With SOGGA, we obtain for the (11-20) surface of Al3CoRu2 (P-3m1, trigonal) (10.4 Å film) (remark: doubtful: it includes the strain energy of another functional's geometry) a surface energy per unit area of 2.71 J m⁻².
With PBEsol, we obtain for the (001) surface of WTa2 (I4/mmm, tetragonal) (4.9 Å film) a surface energy per unit area of 3.00 J m⁻².
With PET-OMAD-S (machine-learned potential), we obtain for the (11-20) surface of AlAg3 (R-3m, rhombohedral) (7.2 Å film) a surface energy per unit area of 1.18 J m⁻².
With MACE-MPA-0 (machine-learned potential), we obtain for the (100) surface of InZrSc2 (I4/mmm, tetragonal) (10.9 Å film) a surface energy per unit area of 1.27 J m⁻².
Calculations on the (10-10) surface of AlZrMg (P-62m, hexagonal) (20.4 Å film) with r²SCAN+rVV10 (remark: doubtful: it includes the strain energy of another functional's geometry) yield a surface energy per unit area of 1.75 J m⁻².
Calculations on the (010) surface of FeMnSc2CGe2 (Cm, monoclinic) (9.2 Å film) with BLYP (remark: doubtful: it includes the strain energy of another functional's geometry) yield a surface energy per unit area of 1.57 J m⁻².
With SevenNet-l3i5 (machine-learned potential), we obtain for the (100) surface of IrCr (Pmma, orthorhombic) (12.5 Å film) a surface energy per unit area of 2.74 J m⁻².
Calculations on the (110) surface of CuBaAs (I41md, tetragonal) (4.7 Å film) with HISS (remark: doubtful: it includes the strain energy of another functional's geometry) yield a surface energy per unit area of 0.59 J m⁻².